Simulation summary

| crystal | system | method | remark | result |
|---|---|---|---|---|
| MoCp2Cl2 adsorbed on Mo(110) | - | rev-vdW-DF2 | some starts fell apart, so it may be short-lived | ΔZPVE on adsorption -0.24 eV; adsorbate net charge from Bader charge analysis -1.68 e; ΔΦ_ads at an area of 1.75 nm² per adsorbate -0.89 eV; harmonic ν_max of the adsorbate 3154 cm^-1 |
| Ti at the Σ5 symmetric tilt grain boundary on the (310) plane with [001] tilt axis in fcc Al | one solute per 1.01 nm² of boundary area | r²SCAN | only its sign was checked against measurements; may depend on the cell's size | Rice-Wang strengthening energy per solute atom (positive = strengthening, negative = embrittling), solute in its most stable site on either fracture surface -0.08 eV; segregation-induced change in ideal work of fracture per unit area, solute at its most stable site on either fracture surface -0.01 J/m2 |